[DFT (r2SCAN)] K₃S₂Se₂Ta in Fmm2, No. 42: ε_inf = 3.83